Calculated properties

- triclinic Cu2SSiTe3Zn in No. 1: r2SCAN density 5.46 g/cm³, energy relative to the most stable decomposition products 45 meV atom⁻¹, cohesion energy 3.27 eV/atom
- rhombohedral AsSbTe3 in No. 160: rev-vdW-DF2 density 6.33 g/cm³, energy relative to the most stable decomposition products 7 meV atom⁻¹
- Hf2ZrGe2 in Cmmm: r2SCAN density 10.37 g/cm³, energy relative to the most stable decomposition products 4 meV atom⁻¹, cohesion energy 6.04 eV/atom, total density of states (TDOS) at EF 0.66 per eV per atom
- hcp Zn: r2SCAN density 7.57 g/cm³, energy relative to the most stable decomposition products 0 meV atom⁻¹, cohesion energy 1.47 eV/atom, total density of states (TDOS) at EF 0.18 per eV per atom; vs experiment: density 7.13 g/cm³ (distorted hcp), cohesive energy 31.25 kcal/mol (heat of atomisation at 298 K)
- orthorhombic InS6Y3 in No. 36: r2SCAN+rVV10 density 4.08 g/cm³, energy relative to the most stable decomposition products 20 meV atom⁻¹, cohesion energy 5.41 eV/atom
- monoclinic F6Ga2Mn in No. 15: r2SCAN+U density 3.81 g/cm³, energy relative to the most stable decomposition products 30 meV atom⁻¹
- Ni3SiB in C2/m: r2SCAN density 7.28 g/cm³, energy relative to the most stable decomposition products 65 meV atom⁻¹, cohesion energy 5.32 eV/atom, total density of states (TDOS) at EF 0.28 per eV per atom
- CuNb3O8 in P21/c: r2SCAN density 5.63 g/cm³, energy relative to the most stable decomposition products 18 meV atom⁻¹, cohesion energy 6.40 eV/atom
- rhombohedral Al8F48Sc7Ti in No. 148: r2SCAN density 3.00 g/cm³, energy relative to the most stable decomposition products 2 meV atom⁻¹, cohesion energy 5.65 eV/atom
- monoclinic C2FeMn4 in No. 5: r2SCAN density 6.97 g/cm³, energy relative to the most stable decomposition products 104 meV atom⁻¹, cohesion energy 4.65 eV/atom, total density of states (TDOS) at EF 0.50 per eV per atom
- tetragonal Be3GeNi4 in No. 123: r2SCAN+rVV10 density 7.28 g/cm³, energy relative to the most stable decomposition products 49 meV atom⁻¹, cohesion energy 4.78 eV/atom, total density of states (TDOS) at EF 0.36 per eV per atom
- SrPbO2 in C2/c: r2SCAN density 7.62 g/cm³, energy relative to the most stable decomposition products 26 meV atom⁻¹, cohesion energy 4.66 eV/atom
- trigonal CaLaNi2Si2 in No. 164: r2SCAN density 4.91 g/cm³, energy relative to the most stable decomposition products 75 meV atom⁻¹, cohesion energy 4.72 eV/atom, total density of states (TDOS) at EF 1.03 per eV per atom
- Heusler Fe2GeMn: r2SCAN density 8.18 g/cm³, energy relative to the most stable decomposition products 132 meV atom⁻¹, cohesion energy 4.10 eV/atom, total density of states (TDOS) at EF 0.58 per eV per atom
- monoclinic B32In15Ir32Pt in No. 12: r2SCAN density 13.91 g/cm³, energy relative to the most stable decomposition products 16 meV atom⁻¹, cohesion energy 6.07 eV/atom, total density of states (TDOS) at EF 0.24 per eV per atom
- orthorhombic BiClSe in No. 62: r2SCAN+rVV10 density 6.74 g/cm³, energy relative to the most stable decomposition products -34 meV atom⁻¹, cohesion energy 3.01 eV/atom